DFT results

## Ca2MgHgN2I2 in Cmm2
GLLB-SC results
remark: doubtful
hole mass (harmonic mean over directions): 2.359 m_e